Task: estimate the DD-PBE0 on HSE06 geometries result for a zirconium-on-hafnium substitution (Zr_Hf) in o-hafnium oxide in Pca2₁, No. 29 (charge -1, spin 1/2, about C1 symmetry, nucleus: Hf with 7 O at 2.05 to 2.23 Å, 3.39 Å from the atom with the most spin) (remark: hardly checked against measurements for such a metal; the electron may be partly the host's own; the isotropic part lacks core polarization).
Answer: isotropic hyperfine coupling constant of ¹⁷⁷Hf -4.94 MHz and dipolar ¹⁷⁷Hf hyperfine coupling constant T (A∥ = a_iso + 2T) 0.90 MHz